low quartz (SiO$_{2}$), Cr incorporated on the Si sublattice, charge +1, spin 1/2, about C2 symmetry, nucleus: O with 1 Si at 1.67 Å and 1 Cr at 1.68 Å, 1.68 Å from the atom with the most spin, mean of 2 alike by DD-PBE0 on HSE06 geometries => isotropic hyperfine interaction with the oxygen-17 nucleus 1.55 MHz, anisotropic ¹⁷O hyperfine coupling constant b (A∥ = a + 2b) -11.8 MHz, ¹⁷O quadrupolar coupling constant C$_{Q}$ -4.64 MHz, site spin magnetisation (Voronoi-cell integration) 0.008 electrons